Calculated properties

Calculations on As on Si's site next to interstitial N in diamond cubic Si in Fd-3m (net spin 0 μB at charge +2 and 1 μB at charge +1) with HISS + one-dimensional multiphonon theory with HSE06 coupling (remark: one charge is never the lowest (negative U); the pair isn't bound at some charges; such values missed their lab check badly, and real capture can be far faster) yield a direct non-radiative multiphonon capture cross-section for holes at 300 K, defect initially in charge state +1 of 1.6e-17 cm².
With DD-r²SCAN + one-dimensional multiphonon theory with HSE06 coupling, we obtain for Pb on Mg's site in MgO in Fm-3m (net spin 1 μB at charge +1 and 0 μB at charge 0) (remark: other routes probably dominate; such values missed their lab check badly, and real capture can be far faster) a σ_n(T = 300 K) for direct multiphonon capture of an electron at a defect of charge +1 of 2.1e-23 cm².
Calculations on an Al(Ge)-In(Ge) pair in Ge (net spin 0 μB at charge 0 and 1 μB at charge -1) with DD-r²SCAN + one-dimensional multiphonon theory with HSE06 coupling (remark: the pair isn't bound at some charges; from an extrapolated curve; other routes probably dominate; such values missed their lab check badly, and real capture can be far faster) yield a σ_n(T = 300 K) for direct multiphonon capture of an electron at a defect of charge 0 of 4.7e-21 cm².
Calculations on the Pd(Ti) defect in tetragonal SrTiO3 (net spin 1 μB at charge -1 and 2 μB at charge -2) with HSE06 + one-dimensional multiphonon theory (remark: the carrier changes its orbital on the way; depends on the cell's size; may include a distortion of the host itself; from an extrapolated curve; other routes probably dominate; such values missed their lab check badly, and real capture can be far faster) yield a direct non-radiative multiphonon capture cross-section for holes at 300 K, defect initially in charge state -2 of 2.1e-18 cm², a direct non-radiative multiphonon capture cross-section for holes at 150 K, defect initially in charge state -2 of 1.3e-18 cm², a direct non-radiative multiphonon capture cross-section for holes at 450 K, defect initially in charge state -2 of 4.4e-18 cm², a C_p (300 K, direct multiphonon capture, defect charge q = -2 before capture) of 1.4e-11 cm³/s and an apparent activation energy E_σ for hole capture at charge -2, from the cross-section near 300 K of 0.04 eV.
With HSE06 + one-dimensional multiphonon theory, we obtain for Pt on Zr's site in monoclinic ZrO2 in P21/c (net spin 1 μB at charge -1 and 0 μB at charge -2, in a metastable form at charge -1) (remark: one charge is never the lowest (negative U); the host also self-traps holes; from an extrapolated curve; other routes probably dominate; such values missed their lab check badly, and real capture can be far faster) a direct non-radiative multiphonon capture cross-section for holes at 300 K, defect initially in charge state -2 of 1.6e-19 cm², a direct non-radiative multiphonon capture cross-section for holes at 150 K, defect initially in charge state -2 of 5.1e-20 cm², a direct non-radiative multiphonon capture cross-section for holes at 450 K, defect initially in charge state -2 of 5.9e-19 cm², a C_p (300 K, direct multiphonon capture, defect charge q = -2 before capture) of 1e-12 cm³/s and an apparent activation energy E_σ for hole capture at charge -2, from the cross-section near 300 K of 0.07 eV.
Calculations on a B(Ga)-V(N) pair in GaN (net spin 0 μB at charge +3 and 1 μB at charge +2) with HSE06 + one-dimensional multiphonon theory (remark: one charge is never the lowest (negative U); from an extrapolated curve; other routes probably dominate; such values missed their lab check badly, and real capture can be far faster) yield a σ_n(T = 300 K) for direct multiphonon capture of an electron at a defect of charge +3 of 2.7e-17 cm², a σ_n(T = 150 K) for direct multiphonon capture of an electron at a defect of charge +3 of 2.4e-18 cm², a σ_n(T = 450 K) for direct multiphonon capture of an electron at a defect of charge +3 of 2.1e-16 cm², an electron capture coefficient C_n at 300 K by direct multiphonon capture, initial charge state +3 of 7.2e-10 cm³/s and an E_a of the electron capture cross section around 300 K, defect initially in charge state +3 of 0.12 eV.
Calculations on the H(i) defect in ZnTe (net spin 1 μB at charge 0 and 0 μB at charge -1) with DD-r²SCAN + one-dimensional multiphonon theory with HSE06 coupling (remark: one charge is never the lowest (negative U); one vibration describes it poorly; from an extrapolated curve; other routes probably dominate; such values missed their lab check badly, and real capture can be far faster) yield a direct non-radiative multiphonon capture cross-section for holes at 300 K, defect initially in charge state -1 of 7.9e-15 cm².
With DD-r²SCAN + one-dimensional multiphonon theory with HSE06 coupling, we obtain for Ga on As's site next to interstitial H in zinc-blende GaAs in F-43m (net spin 0 μB at charge +1 and 1 μB at charge 0) (remark: the spin is unsure; from an extrapolated curve; other routes probably dominate; depends on where the coupling is taken; such values missed their lab check badly, and real capture can be far faster) a σ_n(T = 300 K) for direct multiphonon capture of an electron at a defect of charge +1 of 1.7e-21 cm².